Calculated properties

orthorhombic pentaniobium trisilicide (space group #69), Ir_Si defect (10-fold site), 1 in 12 / r2SCAN meta-GGA (remark: doubtful) / substitution energy: 1.19 eV
Rb2AgBiCl6 (space group I4/m), (100) surface, 7.3 Å film / r²SCAN+D3(BJ)-ATM / theoretical minimum direct energy gap: 3.088 eV
La5CS4, thin (110)-oriented layer, about 13 Å thick ({210} on the underlying cubic axes), with Ce for the outermost La / DFT (PBEsol) / average nearest-neighbor distance: 2.702 angstrom / separation of the outermost nuclei along the surface normal: 11.45 angstrom / distance from a substituted site to the nearest host atom in the film: 2.278 angstrom
Cd2ZnSe3, thin (110)-oriented layer, about 8 Å thick ({21-30} on the underlying hexagonal axes) / DFT (PBEsol) / lattice parameter a: 6.845 angstrom / lattice parameter b: 11.13 angstrom / average nearest-neighbor distance: 2.484 angstrom / separation of the outermost nuclei along the surface normal: 7.481 angstrom
B5N4P (space group I-4m2), C substituting for N (site 2 of 2), 25% C / GFN1-xTB (tight binding) / theoretical largest energy gap near the Fermi level: 0.352 eV / theoretical highest occupied to lowest unoccupied eigenvalue gap: 0.000 eV
tetragonal Ti2In5 (space group #127), Sn_Ti defect, 1 in 8 / r2SCAN meta-GGA / lattice parameter a: 10.15 angstrom / lattice parameter c: 2.993 angstrom / average distance from the impurity site to the 12 nearest atoms: 3.128 angstrom / atomic volume change ΔΩ/Ω_0: 2.463 %
monoclinic MgBeCd2Te4(010) slab (space group #8), 6.6 Å film / HSE06 hybrid DFT / theoretical minimum direct energy gap: 2.614 eV
hexagonal Pd2Ge / r2SCAN meta-GGA / C33: 164.5 GPa / C44: 81.97 GPa / ν_VRH: 0.389 / polycrystalline longitudinal elastic wave velocity v_l: 4.580 km/s / shear sound speed (polycrystalline): 1.952 km/s / θ_D from the mean sound velocity: 266.2 K
Y3AuZn2 (space group P-3m1), (11-20) surface, 5.0 Å film / r2SCAN meta-GGA / γ_surf: 1.14 J/m^2
monoclinic ordered In0.125Ga0.875P0.125Sb0.875 (space group #8), Si_Ga defect (site 6 of 7), 1 in 14 / r2SCAN meta-GGA / lattice parameter a: 28.15 angstrom / lattice parameter b: 4.347 angstrom / lattice parameter c: 7.504 angstrom / average distance from the impurity site to the 4 nearest atoms: 2.635 angstrom / atomic volume change ΔΩ/Ω_0: 0.712 %
orthorhombic Nb12InSb3 (space group #47), neutral C_i defect, 32-atom cell / r2SCAN meta-GGA / largest displacement magnitude among host-lattice atoms: 0.374 angstrom
CdHgZn2Se4 (space group P-42m), neutral Se vacancy, 32-atom cell, from the pure elements / HSE06 hybrid DFT (remark: doubtful: it includes the strain energy of another functional's geometry) / formation energy: 2.07 eV